Computed values

## amorphous In-Ga-O with In:Ga = 2:1, Ga atom (bonded to 4 O; to 5 O without the defect; 2.07 Å from the defect) at an O vacancy holding one H (charge -1; as H on metal; the missing O was bonded to 3 In and 1 Ga; nearest metals In at 1.9 Å, Ga at 2.1 Å, In at 2.1 Å, In at 2.6 Å and In at 3.3 Å)
LAK on r2SCAN geometries results
remark: such values missed their lab check; a learned potential made the glass; the structure isn't a minimum in HSE06; it may ionize in a larger cell; metals trap two of the electrons, and in HSE06 such forms are almost never as stable as charge +1
quadrupole coupling C_Q of ⁷¹Ga: 19.8 MHz

## reaction Ru(Me-amd)2(CO)2* → Ru(CH3NC(CH3)NCH2)(Me-amd)(CO)2* + H* on Ru(0001) precovered with 12.6 Si per nm², 1.59 nm² cell, Me-amd: N,N'-dimethylacetamidinate
rev-vdW-DF2 results
remark: this method missed its lab check on clean surfaces' barriers; the surface itself rearranges; the layer rearranges into a higher form than its reference, and a lower one may exist; an adsorbed state may be short-lived; the layer has a lower arrangement that the search missed; the search may have missed a lower arrangement of the layer
reverse activation barrier from the separately adsorbed products: 3.12 eV